First-principles data

Compound, Symmetry, System, expt., Method, Remark, Conduction-band effective mass [m_e]
orthorhombic HfSn2GeO8, "Cmm2, No. 35", under uniaxial strain of -3% in the [100] direction, -, r²SCAN, -, 0.31
InPO4, Cmmm, -, -, PBEsol, -, 0.24
Ga2Al4PAs5, Cm, -, -, PBEsol, -, 0.19
Pb4SSe3, Pmm2, -, -, rSCAN, doubtful, 0.16
tetragonal LiLaV2O7, "I-4m2, No. 119", "uniaxially strained by +3% along [110], zero transverse strain", -, PBEsol+U, -, 0.52
dolomite-type MgCdC2O6, R-3, -, -, PBE, -, 0.89
CdZnSi2O6, R3, +3% uniaxial strain along [1-100], -, PBE+D3(BJ), -, 0.30
monoclinic SnSi5C6, "Pm, No. 6", -1.5% biaxial strain parallel to (001), -, PBEsol, -, 0.29
hexagonal SiO2, "P6_222, No. 180", +1.5% biaxial strain parallel to (10-10), "SiO2 (amorphous): electron mass = 0.5 m_e (film, tunnelling effective mass, thermally grown thin oxide, Fowler-Nordheim tunnelling)", PBE, -, 0.52
tetragonal ordered HfGe0.5Si0.5O4, "I-4, No. 82", -, -, PBE, -, 1.23
B2NP, P-6m2, -, -, rev-vdW-DF2, -, 0.29
tetragonal CaPbHf2O6, "P4mm, No. 99", -, -, PBEsol, -, 0.49
monoclinic InAlS3, "Cm, No. 8", under uniaxial strain of -2% in the [010] direction, -, LDA, -, 0.39
CuInP2Se6, -, "nanosheet, uniaxial Δa/a_0 = -2%, with a the shortest lattice vector", -, PBEsol, doubtful: the cell may not be fully relaxed, 0.17
CuPt-ordered GaP0.5As0.5, -, -, -, RPBE, -, 0.05
Sn3SiO8, Cmmm, -, -, r²SCAN, -, 0.25